Simulation summary

At the r2SCAN level, the MnPt₈ (4 1 1) surface (I4/mmm) shows a workfunction of 5.4 eV.
According to r2SCAN, TiAg3 (P4/nmm) has a net spin moment of 0.0 μB/atom.
At the r2SCAN level, Rh2Sn3S3 (R-3) shows a cell volume per atom of 21 Å^3/atom.
At the r2SCAN level, Ga₂SnTe (I-42d) shows a calculated energy gap of 0.3 eV.
At the r2SCAN level, Al₅As₃S₃ (Cm) shows a ΔH_f of -0.9 eV atom⁻¹.
At the r²SCAN+rVV10 level, CdBeTe₂ (Pna2₁) shows a calculated energy gap of 2.3 eV.
At the r²SCAN+rVV10 level, cubic pyrochlore Sc₂Ge₂O₇ shows a density ρ of 5.23 g/cm³, an energy relative to the most stable decomposition products of -27 meV per atom and an atomisation energy per atom of 6.17 eV atom⁻¹.
At the r²SCAN+rVV10 level, Ag₂GaBSe₄ (I-4) shows a cell volume per atom of 22 Å^3/atom.
According to r²SCAN, with independent particles, Y2Sc3Rh2 (C2/m) has a film extinction coefficient at 193 nm of 1.79, a n (film, λ = 193 nm) of 1.21 and a layer thickness d (OD = 3, λ = 193 nm) of 62 nm.
At the HSE06 level, BeCdGe₂As₄ (I-42m) shows a calculated energy gap of 0.2 eV.
According to HSE06, SrAl2O4 (P21) has an a-axis lattice thermal conductivity at 300 K (BTE, HSE06) of 2.70 W/m·K, a κ_ph,b (300 K, HSE06 BTE) of 2.36 W/m·K, a lattice thermal cond. κ_latt ∥ c (T = 300 K, HSE06, Boltzmann eq.) of 2.73 W/m·K, a thermal-conductivity-weighted median phonon mean free path at 300 K from HSE06 BTE calculations of 28.8 nm, an average lattice thermal conductivity without isotope scattering at 300 K from the Boltzmann transport equation using HSE06 of 2.60 W/m·K and a fractional four-phonon scattering rate Γ_4/Γ_tot of heat-carrying phonons at 300 K from the HSE06 Boltzmann transport equation (BTE) of 8.9 %.
According to HSE06, BaCa₂(AsO₄)₂ (R-3) has a calculated energy gap of 6.0 eV.
At the r2SCAN level, Fe₃Ir₄ (I4/mmm) shows a bulk modulus of 260 GPa.
At the r2SCAN level, V₈InC₄ (C2/m) shows a calculated energy gap of 0.0 eV.
At the Ziman's formula (on r²SCAN's electron-phonon coupling, with PBEsol's spin-orbit correction) level, GeSiTe₃ (P-31m) shows a relative increase in electron-phonon resistivity with temperature at 300 K in r²SCAN (spin-orbit correction included, if any) of 0.348 % per K.
At the HSE06 level, CaGaP (Pnma) shows a cell volume per atom of 22 Å^3/atom.